DFT results

Compound, Case, Method, Remark, Result
SiO2 on the polar planes of GaN, "N vacancy (charge +3; 3.9 Å into the GaN from the interface at the Ga face (0001) of GaN; nearest its centre are Ga at 2.4 Å, Ga at 2.4 Å and Ga at 2.5 Å) in a stack", PBEsol on HSE06 geometries, atoms' shifts narrowly missed their lab check; one small model of the interface; an unsure alignment, "defect-induced Ga 2p core-level binding energy shift (initial-state approximation, mean of 2 atoms at 2.4 Å from the defect centre) 2.00 eV; defect-induced initial-state Ga 2p binding-energy shift for one atom 2.5 Å from the defect center (lower-valued of 2 site types at that distance) 1.77 eV; initial-state Ga 2p BE shift due to the defect for the atom with the higher of 2 distinct values 2.5 Å from its center 1.93 eV; average initial-state N 1s BE shift due to the defect for the 2 atoms in the lower-valued of 2 groups 3.1 Å from its center 1.31 eV; initial-state N 1s BE shift due to the defect for the atom with the higher of 2 distinct values 3.1 Å from its center 1.54 eV; change in N 1s binding energy on introducing the defect (initial-state model, single-atom value, 3rd highest among 3 kinds of site 3.2 Å from the defect centre) 1.21 eV"
m-HfO2, "substitutional Lu impurity at the Hf site complexed with a substitutional Sc impurity at the Hf site (Lu_Hf–Sc_Hf), lowest-energy structure taken separately for each charge", DD-r²SCAN, not checked against measurements, "defect relaxation volume for q = 0 8.1 Å³; strain derivative of the formation energy in charge state 0 under tensile biaxial strain in the (001) plane -134 meV/%; ∂E_form/∂ε for [100] uniaxial loading with free lateral relaxation, tensile strain positive, charge 0 -84 meV/%"
pristine tungsten (110) surface, "one impact of a neutral 25 eV Xe atom, projectile launched perpendicular to the surface, aimed to miss top-layer tungsten by 0.87 Å and tungsten 2.1 Å deep by 0.84 Å, 0 K substrate, depths taken from the highest host atom, negative above it", r²SCAN molecular dynamics, "one trajectory, not a mean", projectile depth at 1.3 fs -4.57 Å; projectile depth at 11.6 fs -3.95 Å; projectile depth at 22.3 fs -3.30 Å; projectile depth at 33 fs -2.65 Å; projectile depth at 44.1 fs -2.00 Å; projectile depth at 54.8 fs -1.51 Å
bare β-Ga2O3(010), "surface Ga atom (bonded to 3 O, and to O of the adsorbate; 0.4 Å below the adsorbate-free surface's top heavy atom) beside intact adsorbed acetic acid, coverage 0.73 per nm²", r²SCAN on r²SCAN+rVV10 geometries, "the surface is metastable, as it has a lower form; at best metastable, as a reacted form is lower; a bond of the surface opens", "ground-state QTAIM charge of Ga 1.88 e; Bader charge on Ga in the core-hole state, including the charge of the hole 2.25 e"
non-crystalline In–Ga–Zn oxide with [In]:[Ga]:[Zn] = 1:1:4, "Zn atom (bonded to 3 O and 1 H; to 4 O without the defect; 1.80 Å from the defect) at an O vacancy holding two H (charge +2; as one H on metal and a hydroxyl; the missing O was bonded to 1 In, 1 Ga and 2 Zn; nearest metals Ga at 1.9 Å, Zn at 2.0 Å, In at 2.6 Å, Ga at 3.3 Å and Zn at 3.5 Å)", r2SCAN, such values missed their lab check; a learned potential made the glass; the structure isn't a minimum in HSE06, nuclear quadrupole coupling constant C_Q of ⁶⁷Zn -21.3 MHz; quadrupole asymmetry parameter η 0.79
OH-terminated m-ZrO2(-111) (4.5 bridging OH nm⁻²), "surface O atom (bonded to 3 Zr, and to B of the adsorbate; 0.9 Å below the adsorbate-free surface's top heavy atom) beside intact adsorbed BF3, adsorbed at an areal density of 0.75/nm²", r²SCAN ΔSCF on r²SCAN+rVV10 geometries, "its lab check passed, but had no case like this; a bond of the surface opens", BE(O 1s) relative to E_vac of the surface prior to adsorption (single-line experimental calibration) 536.07 eV; O 1s core-level shift with respect to the substrate line 1.41 eV; initial-state component of the O 1s binding energy shift with respect to the substrate line 0.58 eV; final-state component of the O 1s CLS (referenced to the substrate line) 0.83 eV
Q³ α-cristobalite SiO2(101) surface (4.9 SiOH nm⁻²), "band of the skeletal bend at CH bonded to two C (mixed with the C-C stretch of CH bonded to two C; skeletal bend at C bonded to two C and Si; the higher in wavenumber of 2 such; one mode per cell) at the reacting site after the step O-H* + SiPh(OMe)3 → O-SiPh(OMe)2* + MeOH, computational cell 1.6 nm² in area", PBEsol, not checked against measurements; another conformer than in r2SCAN+rVV10; the product may have lower forms, IR intensity per cell from the dynamic dipole normal to the surface 0.1 km/mol
a-SiO2 with OH:Si = 1:6 (Si36O75H6 cell), "reaction Si-OH + HBr → Si-Br + H2O of one molecule with one Si-OH bond, at one 1.62 Å bond picked for a low transition state, with the attacked Si bonded to 4 O, and the leaving O to 1 H and 1 Si at an angle of 124° to the bond, in the product", r²SCAN+rVV10, the glass is a bond-switching model, distance between the attacked Si and the Br of the molecule 2.20 Å